Task: estimate the PBE0 result for K2PtI3Br in Amm2.
Answer: calculated direct band gap 2.888 eV

Task: estimate the SOGGA11 result for WNi7 in P-6m2 (-3% uniaxial strain along [1-100]).
Answer: V/N 12.0 Å³ per atom

Q: What does r2SCAN give for BaPb3 in R-3m?
A: The V/N is 34.3 Å³ per atom.

Q: What does r2SCAN give for Hf2VGe2 in P4/mbm?
A: The stiffness matrix element C33 is 251.2 GPa, the stiffness matrix element C44 is 125.0 GPa, the Poisson's ratio νH in the Hill approximation is 0.244, the polycrystalline P-wave velocity is 5.168 km s⁻¹, the shear sound speed (polycrystalline) is 3.009 km s⁻¹ and the ΘD (elastic) is 385.3 K.

Task: estimate the PBEsol result for Mg3Y3RhCuZn in P-62c.
Answer: V/N 20.7 Å³ per atom

Task: estimate the PET-MAD-S 1.6 (machine-learned potential) result for Cs2La2Bi2S in I4/mmm.
Answer: V/N 44.3 Å³ per atom

Q: What does HSE06 give for GaSiSbN4 in R3?
A: The effective mass of electrons is 0.35 m₀.

Q: What does rev-vdW-DF2 give for NbS2 in Pa-3?
A: The V/N is 18.6 Å³ per atom.

Q: What does PBEsol give for Hf2Mn4Al3 in P-3m1 (spins alternating (11-20) planes)?
A: The mass per unit volume is 8.756 g/cm³ and the average distance from each atom to its closest neighbor is 2.472 angstrom.

Task: estimate the LDA result for Mg2HfO4 in C2/m.
Answer: effective mass of electrons 0.51 m₀

Q: What does optPBE-vdW give for C6H16CoN10O8 in P-1 (biaxially strained by +3.6% in the (001) plane)?
A: The maximum local spin moment is 2.642 Bohr magnetons.

Task: estimate the MACE-MPA-0 (machine-learned potential) result for MgVIr4Ga2 in P4/mmm.
Answer: formation energy -0.46 eV/atom